First-principles data

compound  theory  result
an adatom of Ge on free-standing monolayer 2H-WS2  rev-vdW-DF2  thermodynamically stable charge state with the Fermi level at mid-gap 0.00 e
substitutional Re at the W site in a freestanding 2H-WSe2 monolayer under a tensile biaxial strain of 2%  rev-vdW-DF2  thermodynamically stable charge state with the Fermi level at mid-gap 1 e
O on Se's site in free-standing monolayer SnSe (puckered)  HSE06  thermodynamically stable charge state with the Fermi level at mid-gap 0.00 e; only stable charge state 0.00 e
Sb-for-Ge substitution in suspended single-layer GeS with puckered (phosphorene-like) structure  rev-vdW-DF2  thermodynamically stable charge state with the Fermi level at mid-gap 1 e
single Au atom adsorbed on the S side of free-standing 2H Janus MoSSe monolayer  rev-vdW-DF2  thermodynamically stable charge state with the Fermi level at mid-gap 0.00 e
In_B–H_ad complex in free-standing monolayer h-BN  rev-vdW-DF2  thermodynamically stable charge state with the Fermi level at mid-gap -1 e
Au substituting for Te in free-standing monolayer 2H-MoTe2  dielectric-dependent range-separated hybrid r2SCAN  thermodynamically stable charge state with the Fermi level at mid-gap 0.00 e; maximum stable defect charge q_max 1 e; smallest stable q (signed) -1 e
Ir on Pd's site in free-standing monolayer PdS2 (pentagonal)  rev-vdW-DF2  thermodynamically stable charge state with the Fermi level at mid-gap 0.00 e
C on S's site beside C on S's site in the same plane in free-standing monolayer 2H-MoS2  r2SCAN+rVV10  thermodynamically stable charge state with the Fermi level at mid-gap 0.00 e
substitutional Rh on the Pd site in a freestanding pentagonal PdSe2 monolayer  HSE06  thermodynamically stable charge state with the Fermi level at mid-gap 0.00 e; maximum stable defect charge q_max 0.00 e; smallest stable q (signed) -1 e
free-standing TiS3 monolayer with Re at the Ti site  dielectric-dependent range-separated hybrid r2SCAN  thermodynamically stable charge state with the Fermi level at mid-gap 1 e; maximum stable defect charge q_max 1 e; smallest stable q (signed) 0.00 e
O on S's site in free-standing monolayer 1T-SnS2  HSE06  thermodynamically stable charge state with the Fermi level at mid-gap 0.00 e; only stable charge state 0.00 e
Ta on Zr's site beside an adatom of H in free-standing monolayer 1T-ZrS2  dielectric-dependent range-separated hybrid r2SCAN  thermodynamically stable charge state with the Fermi level at mid-gap 2 e; maximum stable defect charge q_max 2 e; smallest stable q (signed) -1 e
P on Se's site in free-standing monolayer WSSe (Janus 2H)  rev-vdW-DF2  thermodynamically stable charge state with the Fermi level at mid-gap -1 e
free-standing GaSe monolayer with Mg at the Ga site  HSE06  thermodynamically stable charge state with the Fermi level at mid-gap -1 e; maximum stable defect charge q_max 1 e; smallest stable q (signed) -1 e
free-standing 1T-PtSe2 monolayer with C at the Se site  r2SCAN+rVV10  thermodynamically stable charge state with the Fermi level at mid-gap 0.00 e